Calculated properties

(100)-oriented Ge slab with a 2×1 reconstruction and every dimer atom singly terminated by Cl, recoil ejection of Ge from the surface, Ge kicked along the outward surface normal with 10.42 eV, bonded by 4 Ge-Ge bonds, 3.28 Å beneath the topmost atom, 1.28 nm² supercell, T = 0 K, single trajectory / r2SCAN molecular dynamics / atomic-sphere magnetic moment of the Ge at t = 100.35 fs 0.00 Bohr magnetons / atomic-sphere magnetic moment of the Ge at t = 120.03 fs 0.33 Bohr magnetons / atomic-sphere magnetic moment of the Ge at t = 141.93 fs 0.40 Bohr magnetons / atomic-sphere magnetic moment of the Ge at t = 171.52 fs 0.50 Bohr magnetons / atomic-sphere magnetic moment of the Ge at t = 202.78 fs 0.59 Bohr magnetons / atomic-sphere magnetic moment of the Ge at t = 238.51 fs 0.66 Bohr magnetons